* Ta diffusion along the coincidence interface of Rh(111) with Si-terminated 3C-SiC(111), matched at 4:3 surface cells, rotated by 30°, SiC strained by 0.7% and 0.7%: RPBE (remark: the same calculation in r2SCAN missed its lab check; an idealized interface) segregation energy from the Rh lattice interior, most stable bulk site as reference (negative = stable segregation) -0.12 eV
* the aqueous cleavage of the Si-O bond of Si(OH)3-OB(OH)3⁻ (a cluster model of borosilicate glass) by HO2⁻ (keeping its O-O bond), 3 further explicit waters, etchant at 1 mol/L, an alternative to the lowest path found, associative path: r2SCAN-D4/SMD//B3LYP-D4 (remark: this method missed its lab check; continuum solvation is poor at so high a charge) activation free energy at 25 °C (largest rise from the reactants or any earlier minimum) 70.6 kJ mol⁻¹
* TiSi2(001) (Strukturbericht C54, clean surface), C atom (in C3H8N; bonded to 3 H and C) of reacted Ti(NEtMe)4 (split into C9H24N3Ti (on Si and Ti) and C3H8N (on Ti)), coverage = 0.64/nm2: PBEsol ΔSCF on r2SCAN+rVV10 geometries (remark: its lab check passed, but had no case like this; the thin slab distorts; the surface is metastable, as it has a lower form; other products may be lower) EB(C 1s) (EF = 0, calibrated to one experimental line) 284.88 eV
* α-Al2O3 in R-3c, tantalum replacing aluminum (Ta(Al)), charge +1, spin 1/2, about C1 symmetry, nucleus: O with 3 Al at 1.84 to 2.01 Å and 1 Ta at 1.99 Å, 1.99 Å from the atom with the most spin: DD-PBE0 on HSE06 geometries isotropic hyperfine interaction with the oxygen-17 nucleus -0.84 MHz, ¹⁷O dipolar hyperfine coupling T (A∥ = a_iso + 2T) -7.85 MHz, quadrupolar coupling constant χ of oxygen-17 1.73 MHz, net spin within the atom's Voronoi cell 0.068 electrons
* reactant complex of the gas-phase abstraction Mo((CH3)3CN)2(N(CH3)2)2 + H → Mo((CH3)3CN)2(CH3NCH2)(N(CH3)2) + H2, 2S+1 = 2: r2SCAN-D4//ωB97X-D3(BJ) (remark: not checked against measurements) enthalpy at 298 K with respect to the infinitely separated reactants -6.8 kJ mol⁻¹
* a-SiO2 with 4.1 surface OH sites per nm², band of the umbrella of CH3 bonded to C (mixed with the wag of CH2 bonded to C and N; 2 modes per cell) at the reacting site before the step (O)2Hf(NEtMe)2* + H2O → (O)2Hf(NEtMe)(OH)* + HNEtMe (earlier: Hf(NEtMe)4 binds at O-H and loses NEtMe as HNEtMe, then the grafted group loses NEtMe as HNEtMe to another O-H), in-plane cell area of 1.5 nm²: rev-vdW-DF2 (remark: not checked against measurements; one small patch, and a learned potential made the glass) IR intensity per cell with the field normal to the surface 5.7 km/mol
* HfO2 in Pca2_1, tantalum–carbon complex (Ta(Hf)–C(O)), charge 0, spin 1/2, on the O site with 3 Hf at a mean 2.10 Å, about C1 symmetry, nucleus: Ta with 1 C at 1.96 Å and 6 O at 2.04 to 2.25 Å, part of the defect, 1.96 Å from the atom with the most spin: DD-PBE0 on HSE06 geometries (remark: this charge is never the stable one; the electron may be partly the host's own) net spin within the atom's Voronoi cell 0.077 electrons
* dissociation of adsorbed TaF5 into adsorbed TaF4 and F on the I-covered, Al-terminated Al3Ta(110) surface (2.9 I nm⁻²), in-plane cell area 1.4 nm²: rev-vdW-DF2 (remark: this method missed its lab check on clean surfaces' barriers; an adsorbed state may be short-lived) activation energy from the adsorbed reactant 0.06 eV
* bare β-Ga2O3(010), surface Ga atom (bonded to 3 O, and to S of the adsorbate; level with the adsorbate-free surface's top heavy atom; one of 2 alike) beside reacted H2S (split into SH (on Ga) and H (on O)), coverage 0.73 per nm²: r2SCAN+rVV10 (remark: the surface is metastable, as it has a lower form; other products may be lower) minimum Ga–O bond length 1.77 Å, Ga-O bond length (max) 1.87 Å, d(Ga–S_ads) 2.34 Å
* the W vacancy on Si/W-terminated C11b WSi2(103), ideal cut: r2SCAN (remark: not checked against measurements; uses lower magnetic states in which it wasn't relaxed; this ideal face wouldn't be stable in equilibrium; may not be converged with the cell's size) E_f,eff (300 °C, stoichiometric bulk reference) -0.82 eV
* Si, selenium–arsenic complex (Se(Si)–As(Si)), ground-state configuration in each charge state: HSE06 ε(+1/0) − Ev 0.99 eV, pressure coefficient of ε(+1/0) − EV -7 meV/GPa, d[EC − ε(+1/0)]/dP -11 meV/GPa
* gaseous GeF4: ωB97X-D3(BJ) permanent dipole moment 0.00 D
* Ge vacancy near the interface in a HfO2/SiO2/Si0.75Ge0.25(001) stack, Si0.75Ge0.25 strained to Si, interface 4, lower (001) surface of Si0.75Ge0.25 adjoining SiO2: site 4.5 Å within Si0.75Ge0.25, bonded to 1 Ge + 3 Si: HISS (remark: one site in one model; one charge is only metastable; a nearby site is lower; a lower state of another sort isn't counted; not converged with the cell's size; the same calculation in HSE06 missed its lab check) +2/+1 trap level above the Si0.75Ge0.25 valence band edge -0.27 eV
* hydroxylated hexagonal La2O3(0001), with 10.0 OH per nm², etch step HF(g) → F (on 1 La) + H (on 1 OH), with the surface's La-O parted (HF splitting its H-F bond, starting over La and O), simulation cell of 1.20 nm²: r2SCAN+rVV10 (remark: the surface has many forms, and lower ones may exist; the surface is metastable, as it has a lower form) slab HOMO energy vs. vacuum before the reaction step -4.61 eV, vacuum-referenced lowest unoccupied eigenvalue of the slab prior to the step -0.85 eV, shift in the cell's outward dipole moment in the adsorbed-product state, referenced to the surface before the step -0.23 e Å
* amorphous In-Ga-Zn oxide (In:Ga:Zn = 1:1:2), O atom (bonded to 2 Ga and 1 Zn; 3.19 Å from the defect) at an O vacancy (charge +2; the missing O was bonded to 4 Zn; nearest metals Zn at 2.2 Å, Zn at 2.5 Å, Zn at 2.6 Å, Ga at 3.3 Å and Ga at 3.6 Å): LAK on r2SCAN geometries (remark: such values missed their lab check; a learned potential made the glass) electric quadrupole coupling constant C_Q of the O-17 nucleus 5.88 MHz
* bilayer of WSiGeN4 (N-Si-N-W-N-Ge-N from the bottom) on WSi2N4 sliding from AbBcBbA BaAcAaB to AbBcBbA CbBaBbC stacking, atomic planes listed from the bottom, A/B/C for anions, layers strained to share one in-plane unit cell: rev-vdW-DF2 (remark: not checked against measurements) lattice parameter a 2.933 Å, change in electrostatic potential difference across the slab (vacuum above minus vacuum below) -0.6 mV, switchable out-of-plane polarization P_2D (half the absolute change in dipole per area) 0.002 pC/m, peak interlayer shear stress (out of AbBcBbA BaAcAaB stacking) 1208 MPa
* loss of one H atom from adsorbed CH3CH2I to the Rh(111) surface, leaving CH2CH2I* and H*, at a CH2CHCH2 precoverage of 3.0 per nm², in-plane cell area 1.01 nm²: RPBE//rev-vdW-DF2 transition-state destabilisation relative to the clean surface, both energies referenced to the gas (positive = less stable) 2.02 eV
* GaInO4Zn in P2/m, oxygen–oxygen complex (O(i)–O(i)), ordered-cation model, N↑ − N↓ equivalent to 0 μB at q = +2 and 1 μB at q = +1, q = +2 not in its lowest-energy configuration but a metastable one: HSE06 (remark: a lower electronic state was found; one charge is never the lowest (negative U); the pair isn't bound at some charges; one vibration describes it poorly; from an extrapolated curve; such values missed their lab check) Huang-Rhys parameter for charge state +1, from the relaxed geometry of charge state +2 100
* amorphous GeSe network, one H2O molecule, lowest-energy site in one cell, centered 2.83 Å from the nearest atom of the pristine glass, shortest contact H–Se 2.36 Å: r2SCAN+rVV10 (remark: not checked against measurements; a learned potential made the glass) solution energy E_sol (gas-phase reference, negative = bound) -0.54 eV, zero-point energy (ZPE) contribution to the energy of solution 0.07 eV
* adsorbate-free Ta(110), Cl atom (bonded to 3 Ta of the surface) of the adsorbed product of the step TaCl5 → TaCl4* + Cl*, coverage = 0.81/nm2: PBEsol ΔSCF on r2SCAN+rVV10 geometries (remark: its lab check passed, but had no case like this; the product may have lower forms) EB(Cl 2p3/2) (EF = 0, calibrated to one experimental line) 199.83 eV
* BN in F-43m, C on B's site at the perfect screw dislocation, Burgers vector 1/2⟨110⟩, line along ⟨110⟩, lowest core structure found, one defect per 10.2 Å of line: r2SCAN nearest-neighbour distance of C in the bulk, charge state +1 1.51 Å, Löwdin charge of C in the bulk, charge state +1 0.44 e
* reaction Ti(N(CH3)2)2Cl2* → Ti(N(CH3)2)2Cl* + Cl* on Al-terminated Al3Ti(110) precovered with 17.1 Al per nm², in-plane cell area 1.4 nm²: harmonic transition-state theory on optB88-vdW//rev-vdW-DF2 (remark: the same calculation in rev-vdW-DF2 missed its lab check on clean surfaces' barriers; may be too fast, as any rise to the separated fragments isn't counted) log10 of the forward rate coefficient in s⁻¹ at 200 °C 10.1, log10 of the forward rate coefficient in s⁻¹ at 300 °C 10.7, log10 of the forward rate coefficient in s⁻¹ at 400 °C 11.1, base-10 logarithm of the reactive sticking coefficient at 300 °C -0.2
* near-interface Si-O bond in monoclinic HfO2(001) on a-SiO2, 0.6 Å into the amorphous SiO2 from interface 1, total charge 0, reaction: Si-O + HF → Si-F + H-O: r2SCAN + transition-state theory with a kT/h prefactor (remark: one path at one site in one model; the bonds that change differ from those named; an end point may not be fully relaxed; not checked against measurements) order of magnitude, log10(k/s⁻¹), of the forward rate with zero-point vibrational energy correction at 125 °C -7.3, order of magnitude, log10(k/s⁻¹), of the forward rate with zero-point vibrational energy correction at 400 °C 1.2
* the aqueous equilibrium [VO(H2O)5]²⁺ + H2PO4⁻ ⇌ [VO(H2PO4)(H2O)4]⁺ + H2O, ligand, in any protonation state: phosphate: LC-ωPBE-D3(BJ)/SMD//B3LYP-D4 with no outer waters (remark: the same calculation in ωB97M-V/SMD missed its lab check; the method's mean absolute error on like measurements is 10.4 log units) log10 of the stability constant at 25 °C 9.3